Task: estimate the r2SCAN+rVV10 result for TiCl4 on the clean rutile TiO2(110) surface (coverage 0.87 × 10¹⁴ cm⁻², molecular state) (remark: at best metastable, as a reacted form is lower in r2SCAN+rVV10).
Answer: minimum Cl-Ti distance between adsorbate Cl and surface Ti 2.95 angstrom and largest Δr(Ti–Cl) upon adsorption 0.022 angstrom

Q: What does r2SCAN+rVV10 give for atomic Cl adsorbed on bare C54-TiSi2(001) (coverage 0.64 per nm²) (remark: the clean slab may have lower forms; the thin slab distorts; the surface is metastable, as it has a lower form; a bond of the surface opens)?
A: The minimum Cl-Ti distance between adsorbate Cl and surface Ti is 2.47 angstrom.

Q: What does RPBE give for atomic Cl adsorbed on bare TiN(111), ending in Ti (coverage 1.08 per nm²) (remark: the slab's magnetism is unchecked)?
A: The minimum Cl-Ti distance between adsorbate Cl and surface Ti is 2.54 angstrom.

Task: estimate the vdW-DF2 result for Cl2 adsorbate on the clean (0001) surface of titanium (coverage 0.84 per nm², reacted: split into 2 × Cl (on Ti), 1 Cl-Cl bond opened).
Answer: minimum Cl-Ti distance between adsorbate Cl and surface Ti 2.53 angstrom

Q: What does r2SCAN+rVV10 give for adsorbed HfCl4 on clean TiC(100) (coverage 0.82 × 10¹⁴ cm⁻², molecular state)?
A: The minimum Cl-Ti distance between adsorbate Cl and surface Ti is 2.66 angstrom, the minimum Hf-C distance between adsorbate Hf and surface C is 2.09 angstrom and the largest Δr(Hf–Cl) upon adsorption is 0.127 angstrom.